DFT results

DFT-PBEsol gives the band of the Hf-Cl stretch of Cl bonded to Hf (2 modes per cell) at the reacting site after the step O-HfCl3* + H2S → O-HfCl2(SH)* + HCl (earlier: HfCl4 binds at O-H and loses Cl as HCl) on hydroxylated α-cristobalite SiO2(101) (single silanols, 4.9 OH/nm²) (slab model with a cell area of 1.6 nm²) (remark: the product may have lower forms) a mean length of the stretching bonds of 2.341 Å.
rev-vdW-DF2 gives the band of the antisymmetric Ge-H stretch of GeH3 bonded to Si (mixed with the antisymmetric Ge-H stretch of GeH3 bonded to Ge; 2 modes per cell) at the reacting site after the step Ge2H6(g) → GeH3* + GeH3* (at neighbouring atoms of two dimers in one row (bare Si and bare Ge)) on Si(001)-(2×1) slab with the remaining surface sites passivated by hydrogen (slab model with a cell area of 2.4 nm²) (remark: the product may have lower forms) a mean length of the stretching bonds of 1.542 Å.